monoclinic Cs2Se3Si (space group C2/m) by r²SCAN (remark: doubtful: it includes the strain energy of another functional's geometry) -> heat of formation -1.18 eV atom⁻¹
(101) tetragonal BFe2 surface (space group I4/mcm), t_film = 4.8 Å by GGA-PBEsol -> work function φ 4.45 eV [observed: BFe2 (I4/mcm): work function = 3.3 eV]
tetragonal Ba4O12PbSnZr2 (space group I4/mmm) by MACE-MPA-0 (machine-learned potential) -> polycrystalline transverse sound velocity 3.314 km/s, θ_D^el 440.2 K
(100) monoclinic CN2Ti3 surface (space group C2/m), t_film = 13.5 Å by GGA-PBEsol -> E_surf 3.55 J m-2
SnGeO4 (space group Cmmm), (010) surface, 6.6 Å film by GGA-PBE (remark: doubtful: it includes the strain energy of another functional's geometry) -> E_surf 0.72 J m-2
monoclinic InS (space group C2/m), two-dimensional (2D) nanosheet, 1L by PBEsol+D3 -> IP 5.75 eV
monoclinic AsIn4P2Sb (space group Pm), neutral antisite Sb on the As sublattice, supercell size: 32 atoms, reference: pure elements by TPSS (remark: doubtful: it includes the strain energy of another functional's geometry) -> formation energy 0.58 eV
tolbachite (Cl2Cu), two-dimensional (2D) nanosheet, 1L by LDA+U -> maximum local spin moment 0.549 Bohr magnetons